Relaxed structures from a DFT study of the reaction Si(SiH3)4(g) + H* → Si(SiH3)3* + SiH4(g) (exchange with a surface group; the two bonds swap partners) at a surface Ge atom next to Si on H-covered Si(001)-2×1

They can include metastable forms and reference structures, such as a clean host or a free molecule. Learned potentials proposed many of the starting structures, and made any amorphous part.

A slab (GeH60Si116), relaxed in r2SCAN+rVV10 with the first 64 atoms held:
177
Lattice="15.3748 0 0 0 15.3748 0 0 0 30" pbc="T T F"
H 1.922 0.789 6
H 5.766 0.789 6
H 9.609 0.789 6
H 13.453 0.789 6
H 1.922 3.055 6
H 5.766 3.055 6
H 9.609 3.055 6
H 13.453 3.055 6
H 1.922 4.633 6
H 5.766 4.633 6
H 9.609 4.633 6
H 13.453 4.633 6
H 1.922 6.899 6
H 5.766 6.899 6
H 9.609 6.899 6
H 13.453 6.899 6
H 1.922 8.476 6
H 5.766 8.476 6
H 9.609 8.476 6
H 13.453 8.476 6
H 1.922 10.742 6
H 5.766 10.742 6
H 9.609 10.742 6
H 13.453 10.742 6
H 1.922 12.32 6
H 5.766 12.32 6
H 9.609 12.32 6
H 13.453 12.32 6
H 1.922 14.586 6
H 5.766 14.586 6
H 9.609 14.586 6
H 13.453 14.586 6
Si 1.922 1.922 6.968
Si 5.766 1.922 6.968
Si 9.609 1.922 6.968
Si 13.453 1.922 6.968
Si 1.922 5.766 6.968
Si 5.766 5.766 6.968
Si 9.609 5.766 6.968
Si 13.453 5.766 6.968
Si 1.922 9.609 6.968
Si 5.766 9.609 6.968
Si 9.609 9.609 6.968
Si 13.453 9.609 6.968
Si 1.922 13.453 6.968
Si 5.766 13.453 6.968
Si 9.609 13.453 6.968
Si 13.453 13.453 6.968
Si 0 1.922 8.327
Si 3.844 1.922 8.327
Si 7.687 1.922 8.327
Si 11.531 1.922 8.327
Si 0 5.766 8.327
Si 3.844 5.766 8.327
Si 7.687 5.766 8.327
Si 11.531 5.766 8.327
Si 0 9.609 8.327
Si 3.844 9.609 8.327
Si 7.687 9.609 8.327
Si 11.531 9.609 8.327
Si 0 13.453 8.327
Si 3.844 13.453 8.327
Si 7.687 13.453 8.327
Si 11.531 13.453 8.327
Si 3.875 0 9.683
Si 7.653 0 9.682
Si 11.566 0 9.682
Si 15.343 0 9.684
Si 3.876 3.843 9.683
Si 7.655 3.844 9.685
Si 11.565 3.843 9.682
Si 15.343 3.844 9.683
Si 3.877 7.687 9.686
Si 7.655 7.687 9.687
Si 11.561 7.687 9.687
Si 15.341 7.687 9.686
Si 3.876 11.531 9.683
Si 7.655 11.531 9.685
Si 11.565 11.532 9.682
Si 15.343 11.531 9.683
Si 1.922 0 10.959
Si 9.61 -0.001 10.951
Si 1.923 3.844 10.959
Si 9.612 3.843 10.957
Si 1.922 7.687 10.96
Si 9.607 7.686 10.967
Si 1.922 11.531 10.959
Si 9.611 11.531 10.956
Si 5.763 -0.001 11.123
Si 13.454 -0.001 11.125
Si 5.764 3.842 11.125
Si 13.454 3.842 11.123
Si 5.767 7.687 11.129
Si 13.451 7.687 11.129
Si 5.764 11.531 11.124
Si 13.454 11.533 11.123
Si 1.922 1.922 12.274
Si 9.609 1.918 12.267
Si 1.922 5.765 12.276
Si 9.61 5.76 12.281
Si 1.922 9.609 12.276
Si 9.61 9.614 12.278
Si 1.922 13.452 12.275
Si 9.61 13.455 12.268
Si 5.763 1.92 12.525
Si 13.454 1.921 12.525
Si 5.762 5.762 12.53
Si 13.452 5.76 12.526
Si 5.762 9.612 12.529
Si 13.453 9.614 12.525
Si 5.763 13.453 12.525
Si 13.453 13.453 12.526
Si 0.109 1.922 13.767
Si 3.734 1.922 13.769
Si 7.797 1.913 13.757
Si 11.421 1.919 13.76
Si 7.792 5.736 13.767
Si 0.107 5.763 13.765
Si 3.733 5.765 13.773
Si 11.426 5.756 13.775
Si 0.107 9.612 13.766
Si 3.733 9.609 13.773
Si 7.792 9.637 13.764
Si 11.426 9.618 13.771
Si 0.109 13.453 13.768
Si 3.734 13.452 13.769
Si 7.796 13.459 13.758
Si 11.42 13.454 13.763
Si 0.717 0 14.987
Si 3.126 0 14.988
Si 8.405 -0.001 14.982
Si 10.812 0 14.983
Si 0.717 3.843 14.988
Si 3.125 3.842 14.991
Si 8.401 3.821 14.989
Si 10.812 3.831 14.992
Si 0.708 7.687 14.983
Si 3.115 7.687 14.988
Ge 8.415 7.688 15.002
Si 10.859 7.689 14.991
Si 0.717 11.531 14.988
Si 3.125 11.531 14.991
Si 8.4 11.549 14.99
Si 10.81 11.54 14.993
H 0.181 0 16.381
H 3.66 0 16.382
H 11.348 0.003 16.376
H 0.18 3.843 16.381
H 3.66 3.842 16.385
H 7.847 3.804 16.374
H 11.359 3.809 16.381
H 0.174 7.687 16.377
H 3.629 7.687 16.389
H 7.873 7.695 16.439
H 11.404 7.694 16.381
H 0.179 11.531 16.381
H 3.661 11.53 16.385
H 7.847 11.561 16.376
H 11.355 11.555 16.382
H 7.867 15.369 16.375
H 9.648 5.75 17.267
H 9.579 9.619 17.362
H 5.886 6.408 17.532
H 5.79 8.819 17.68
Si 6.046 7.57 18.445
Si 9.418 5.728 18.735
Si 9.343 9.554 18.828
H 8.673 4.488 19.072
H 8.556 10.749 19.227
H 10.74 5.691 19.413
Si 8.193 7.603 19.401
H 5.021 7.463 19.518
H 10.661 9.6 19.514
Si 7.958 7.538 21.725
H 7.231 6.307 22.131
H 7.187 8.717 22.195
H 9.287 7.544 22.387
